According to r2SCAN+rVV10 shifted to the HSE06 gap, CsAgPb2Cl6 in P1 has a refractive index at 589 nm (at 31° from b) of 2.00, a refractive index at 589 nm (at 22° from a) of 2.04 and a refractive index at 589 nm (at 37° from c) of 2.06.